Cd$_{5}$Mn$_{2}$Fe$_{8}$Ga$_{6}$S$_{28}$ [P1, #1] / HSE06 hybrid DFT / theoretical band gap: 2.08 eV
Cu$_{2}$CoGeS$_{4}$ [I$\bar{4}$2m, #121] / HSE06 hybrid DFT / theoretical band gap: 1.88 eV
Cu$_{2}$TiO$_{3}$(SeO$_{3}$) [Pbcm, #57] / r2SCAN+rVV10 / theoretical band gap: 1.10 eV
Mn6CrO7 [P42/mmc] / r2SCAN+U / theoretical band gap: 1.24 eV
Ru$_{2}$VO$_{6}$ [Pc, #7] / r2SCAN+U / theoretical band gap: 0.00 eV
Sc$_{2}$Si$_{2}$N$_{4}$Se [P2$_{1}$, #4] / r2SCAN+rVV10 / theoretical band gap: 0.18 eV
CrNb11O12 [I4/mmm] / r2SCAN meta-GGA / theoretical band gap: 0.00 eV
BiNi$_{2}$TiO$_{6}$ [P2$_{1}$, #4] / r2SCAN+U+rVV10 / theoretical band gap: 1.96 eV
monoclinic CuB₂O₄ [C2/c, no. 15] / r2SCAN+U / theoretical band gap: 2.05 eV [lab value: CuB2O4 (I-42d): optical gap 3.8 eV (onset of charge-transfer absorption; weaker crystal-field absorption at 1.35-2.5 eV)]
PdAs$_{2}$S$_{4}$ [P3, #143] / r2SCAN+rVV10 / theoretical band gap: 1.59 eV
Co$_{2}$Be$_{9}$Ge [P$\bar{4}$m2, #115] / r2SCAN meta-GGA / theoretical band gap: 0.00 eV
Na$_{2}$MgIn$_{7}$ [P$\bar{4}$m2, #115] / r2SCAN meta-GGA / theoretical band gap: 0.00 eV
Zn2AsN3 [Imm2] / HSE06 hybrid DFT / theoretical band gap: 1.66 eV
PbTiO$_{4}$ [Cmmm, #65] / r2SCAN+rVV10 / theoretical band gap: 1.29 eV
NaCuMnSe$_{2}$ [P3m1, #156] / HSE06 hybrid DFT / theoretical band gap: 1.77 eV
CoFeO$_{3}$ [R$\bar{3}$, #148] / HSE06 hybrid DFT / theoretical band gap: 3.34 eV